Compound; Symmetry; System; Functional; Remark; Result
orthorhombic CaSnN2 (calcium tin nitride); Pmmn; -; DFT-r2SCAN; -; compression modulus 104 GPa
rhombohedral Zn3InGaSe6 (zinc indium gallium selenide); R3; -; B3PW91; -; calculated E_g 2.36 eV
monoclinic SnPd2SbBi2; Cm; -; AM05; doubtful; electronic density of states near the Fermi level (within about 0.2 eV) 0.475 states/eV per atom
hexagonal Lu-Ni-Ga-Al compound Lu3NiGa2Al3; P-62m; -; TM; doubtful: it includes the strain energy of another functional's geometry; heat of formation -0.69 eV/atom
rhombohedral ordered Hg0.2Zn0.8Te; R3m; uniaxial strain ε = +1% along [0001]; WC; -; direction-averaged hole mass m_h (harmonic mean) 0.164 m₀
monoclinic Pb5Te2I6; C2/m; -; rev-vdW-DF2; -; V/N 39.2 Å3/atom
tetragonal KAlSe2 (potassium aluminum selenide); I4/mcm; ε_biax = -1.2% in the (001) plane; MACE-MPA-0 (machine-learned potential); -; "strain-induced change in total energy 1.334 meV atom⁻¹; average in-plane stress (tensile positive) -0.680 GPa"
InBi3STe5; Cm; -; DFT (LDA); -; calculated minimum direct band gap 0.881 eV